Within hybrid DFT (HSE06), Hf2Te in No. 12 (+2% equibiaxial strain in (001)) is found to have a computed band gap of 0.00 eV.
Ir7Ni in No. 225 was studied in hybrid DFT (HSE06), where its computed band gap equals 0.00 eV.
Cd6MgZnS6Se2 in No. 42 (+3.6% equibiaxial strain in (010)) was studied in M06-SX, where its computed band gap equals 1.81 eV.
Within rVV10, C4H3N3 in Pc (+1.5% uniaxial strain along [001]) is found to have a computed band gap of 4.12 eV.
Within PBEsol+DMFT, ZrTiCoSi2 in No. 119 is found to have a computed band gap of 0.00 eV.
NICl6 in No. 113 was studied in M08-SO, where its computed band gap equals 5.49 eV.
Within DFT-PBEsol, BaLaNiSbO6 in No. 8 (cell parameters taken from BaLaNiBiO6) is found to have a computed band gap of 0.59 eV.
Within hybrid DFT (HSE06), MnP-type IrSi in No. 62 ([010] axis strained uniaxially by +4.5%) is found to have a computed band gap of 0.00 eV.
RbAgRuCl6 in No. 149 was studied in hybrid DFT (HSE06) (remark: doubtful: the run may have ended in a false, metastable or unconverged electronic or spin state), where its computed band gap equals 0.00 eV.
Within rVV10, HfTe in P4/nmm (+2.4% biaxial strain in the (001) plane) is found to have a computed band gap of 0.00 eV.
Within hybrid DFT (HSE06), Au2Ag6Bi in No. 71 is found to have a computed band gap of 0.00 eV.
Within hybrid DFT (HSE06), ScRhInAl4 in No. 123 is found to have a computed band gap of 0.00 eV.